Calculated properties

[PET-OMAD-S (machine-learned potential)] Rb2SiH6 (space group #225), -2% equibiaxial strain in (111): mean atomic volume = 13.9 Å3/atom
[PBEsol+DMFT] VGe2 (space group P6222): largest long-lived d-shell local moment in the paramagnetic state = 0.308 μ_B, maximum instantaneous local moment of a d shell = 1.910 μ_B, quasiparticle mass renormalization = 1.306